First-principles data

Zr2TaAg (Pmmm) by r2SCAN -> worst-axis resistivity scaling figure of merit ρ_0 × λ 17.5 ×10⁻¹⁶ Ω m²